According to PBEsol (partly with r2SCAN force constants) + T-matrix and Boltzmann transport, a potassium dopant on a gallium site (KGa) in monoclinic Ga2O3 (octahedral Ga site, charge -2, no free-carrier scattering, averaged over directions) (remark: the same calculation in r2SCAN missed its lab check on dopants that give free carriers; the defect's scattering is probably a little low) has a defect concentration at which κ_latt(300 K) is 10% below its defect-free value of 3.2e+19 per cm³ and a defect concentration at which κ_latt(300 K) is 50% below its defect-free value of 5.3e+20 per cm³. At the HSE06 (partly with r2SCAN force constants) + T-matrix and Boltzmann transport level, interstitial P in MgO (Fm-3m) (charge -1, no free-carrier scattering) (remark: the same calculation in r2SCAN missed its lab check on dopants that give free carriers; the defect's scattering is probably a little low) shows a defect concentration at which κ_latt(300 K) is 10% below its defect-free value of 1.1e+19 per cm³ and a defect concentration at which κ_latt(300 K) is 50% below its defect-free value of 1.5e+20 per cm³. According to r2SCAN + T-matrix and Boltzmann transport, a copper dopant on a hafnium site (CuHf) in monoclinic HfO2 (charge -2, 1 unpaired electron, Cu relaxed off the site, no free-carrier scattering, averaged over directions) (remark: this method missed its lab check on dopants that give free carriers; the defect's scattering is probably a little low; leaves out scattering by the defect's spin or reorientation; the host's anharmonic force constants fit less well than usual) has a defect concentration at which κ_latt(300 K) is 10% below its defect-free value of 3.7e+19 per cm³ and a defect concentration at which κ_latt(300 K) is 50% below its defect-free value of 5.5e+20 per cm³. At the r2SCAN + T-matrix and Boltzmann transport level, interstitial Au in zinc-blende InP (F-43m) (charge +1, no free-carrier scattering) (remark: this method missed its lab check on dopants that give free carriers; the defect's scattering is probably a little low) shows a defect concentration at which κ_latt(300 K) is 10% below its defect-free value of 9e+17 per cm³ and a defect concentration at which κ_latt(300 K) is 50% below its defect-free value of 1.6e+19 per cm³.